First-principles data

crystal; space group; system; theory; result; experiment
TlTaO3; R-3, #148; -; HSE06 hybrid DFT; volume 21 Å³/atom; -
metamunirite (NaVO3); -; -; r2SCAN+rVV10; "density 3.05 g/cm³; energy above competing phases 8 meV/atom; cohesive energy 5.43 eV/atom"; density = 2.92 g/cm³ (β, metamunirite, calculated from unit cell, X-ray)
LuTe2; P-3m1; -; r2SCAN+D4, from the Fermi surface; mean plasma frequency 3.73 eV; -
ordered Ge0.3125Si0.6875; P1, #1; -; r2SCAN meta-GGA; theoretical band gap 0.7 eV; -
γ-NiB4O7; -; -; r2SCAN+U; "largest atomic moment 1.71 μB; magnetisation 0.00 T; lead of parallel spins over the best other order -7 meV per magnetic atom"; -
CaAg2Si2; P4/nmm, #129; (001) face; r2SCAN meta-GGA; surface energy 0.9 J/m2; -
Li3InBi2; I-42d, #122; -; r2SCAN+rVV10; "shear modulus 19 GPa; Young's modulus 47 GPa"; -
InAsS3; Cmc2_1, #36; -; HSE06 hybrid DFT; theoretical band gap 1.5 eV; -